Computed values

- LiTlHfCl₆ (space group P3̄1c): DFT-HSE06 calculated direct band gap 4.58 eV, calculated band gap in the presence of spin-orbit coupling 4.21 eV, calculated smallest same-k valence-to-conduction gap with SOC 4.43 eV
- YCuOS (space group P4/nmm): DFT-r2SCAN calculated direct band gap 1.95 eV
- YAgSnTe₃ (space group P2₁/m): DFT-HSE06 calculated direct band gap 1.58 eV, calculated band gap in the presence of spin-orbit coupling 1.18 eV, calculated smallest same-k valence-to-conduction gap with SOC 1.40 eV
- Rb₂Ce₂TiS₆ (space group C2/m): DFT-HSE06 calculated direct band gap 2.10 eV
- Cs₃AsCl₆ (space group P2₁/c): DFT-HSE06 calculated direct band gap 4.43 eV, calculated band gap in the presence of spin-orbit coupling 4.30 eV, calculated smallest same-k valence-to-conduction gap with SOC 4.33 eV
- CoTcO4Br (space group P-1): DFT-HSE06 calculated direct band gap 2.19 eV
- CrCl₂F (space group Immm): DFT-HSE06 calculated direct band gap 3.90 eV
- Li₄V₂(HPO₄)₃(PO₄) (space group P1): DFT-HSE06 calculated direct band gap 0.41 eV